DFT (r2SCAN) run on cubic diamond (carbon), boron–boron defect pair (B_C–B_C), most favourable atomic arrangement for each defect charge finished: lowest principal value of the elastic dipole (positive if it expands the crystal) (charge 0) = 6.7 eV, middle principal value of the elastic dipole (positive if it expands the crystal) (charge 0) = 14.5 eV, highest principal value of the elastic dipole (positive if it expands the crystal) (charge 0) = 14.5 eV
DFT (r2SCAN) run on aluminum nitride (AlN), hydrogen–zinc defect pair (H_i–Zn_Al), most favourable atomic arrangement for each defect charge (remark: not checked against measurements) finished: lowest principal value of the elastic dipole (positive if it expands the crystal) (charge 0) = 9.1 eV, middle principal value of the elastic dipole (positive if it expands the crystal) (charge 0) = 9.1 eV, highest principal value of the elastic dipole (positive if it expands the crystal) (charge 0) = 13.1 eV
DFT (r2SCAN) run on Ta in Im-3m, Au on Ta's site next to a vacancy of Ta, in the lowest form on its migration path (remark: the same calculation in PBEsol missed its lab check) finished: lowest principal value of the elastic dipole (positive if it expands the crystal) = -12.8 eV, middle principal value of the elastic dipole (positive if it expands the crystal) = -12.8 eV, highest principal value of the elastic dipole (positive if it expands the crystal) = -11.8 eV
DFT (PBEsol) run on rutile tin dioxide, copper in an interstitial position (Cu_i), at the global minimum of its migration energy profile (remark: the supercell may bias an open shell's anisotropy; not checked against measurements) finished: lowest principal value of the elastic dipole (positive if it expands the crystal) (charge +2, Fermi level at the valence band top) = 6.3 eV, middle principal value of the elastic dipole (positive if it expands the crystal) (charge +2, Fermi level at the valence band top) = 8.6 eV, highest principal value of the elastic dipole (positive if it expands the crystal) (charge +2, Fermi level at the valence band top) = 13.2 eV
HSEsol run on InGaZnO4 in P2/m, Si on Ga's site next to interstitial O, with its cations ordered, in its lowest form at each charge (remark: not checked against measurements) finished: lowest principal value of the elastic dipole (positive if it expands the crystal) (charge +1, Fermi level at the valence band top) = -1.6 eV, middle principal value of the elastic dipole (positive if it expands the crystal) (charge +1, Fermi level at the valence band top) = 2.9 eV, highest principal value of the elastic dipole (positive if it expands the crystal) (charge +1, Fermi level at the valence band top) = 13.8 eV
DFT (r2SCAN) run on ruthenium (Ru), substitutional rhenium (Re_Ru) (remark: the same calculation in PBEsol missed its lab check) finished: lowest principal value of the elastic dipole (positive if it expands the crystal) = 2.2 eV, middle principal value of the elastic dipole (positive if it expands the crystal) = 2.2 eV, highest principal value of the elastic dipole (positive if it expands the crystal) = 2.7 eV
DFT (r2SCAN) run on m-zirconia, iridium-on-zirconium substitution (Ir_Zr), most favourable atomic arrangement for each defect charge (remark: not checked against measurements) finished: lowest principal value of the elastic dipole (positive if it expands the crystal) (charge -1, Fermi level at the valence band top) = -7.2 eV, middle principal value of the elastic dipole (positive if it expands the crystal) (charge -1, Fermi level at the valence band top) = 0.8 eV, highest principal value of the elastic dipole (positive if it expands the crystal) (charge -1, Fermi level at the valence band top) = 6.1 eV
hybrid DFT (HSE06) run on cubic scandium oxide, aluminum-on-scandium substitution (Al_Sc), most favourable atomic arrangement for each defect charge (remark: the supercell may bias an open shell's anisotropy; not checked against measurements) finished: lowest principal value of the elastic dipole (positive if it expands the crystal) (charge -1, Fermi level at the valence band top) = -7.6 eV, middle principal value of the elastic dipole (positive if it expands the crystal) (charge -1, Fermi level at the valence band top) = -6.1 eV, highest principal value of the elastic dipole (positive if it expands the crystal) (charge -1, Fermi level at the valence band top) = -4.5 eV